{"compound": "OH-terminated α-cristobalite SiO2(101) with 4.9 single Si-OH groups per nm²", "system": "band of the O-H stretch of weakly hydrogen-bonded OH bonded to Si (one mode per cell) at the reacting site after the step O-H* + SiH3(NiPr2) → O-SiH3* + HNiPr2, simulation cell of 1.6 nm²", "method": "GGA-PBEsol", "remark": "not checked against measurements; the product may have lower forms; rough, from few k-points", "in-plane IR intensity per cell (x + y) [km/mol]": 440}
{"compound": "gaseous AuMe2", "system": "name: dimethylgold", "method": "binary-encounter-Bethe (BEB) theory on Hartree-Fock orbitals with an ωB97M-V threshold", "remark": "not checked against measurements; Hartree-Fock's electronic state may differ from DFT's", "total EI cross section (10 eV) [Å²]": 0.227, "total EI cross section (12 eV) [Å²]": 0.691, "total EI cross section (15 eV) [Å²]": 1.85, "total EI cross section (20 eV) [Å²]": 4.55, "total EI cross section (30 eV) [Å²]": 8.31, "total EI cross section (50 eV) [Å²]": 11.4}
{"compound": "amorphous 2:1:1 indium-gallium-zinc oxide", "system": "In atom (bonded to 5 O at 2.03 to 2.39 Å), pristine structure from quench run 6", "method": "HSE06 on r2SCAN geometries", "remark": "such values missed their lab check, which had only other elements; a learned potential made the glass", "nuclear quadrupole interaction constant C_Q(¹¹⁵In) [MHz]": 190}
{"compound": "*Al(CH3)2Cl + *CoCl2 → *Al(CH3)2Cl2 + *CoCl on the mixed Al/Co-terminated CoAl(110) surface", "method": "optB88-vdW//rev-vdW-DF2", "remark": "the same calculation in rev-vdW-DF2 missed its lab check; close to its periodic image, so may depend on the cell's size; only an estimate, as no saddle converged", "E_act vs. separately adsorbed reactants [eV]": 0.21}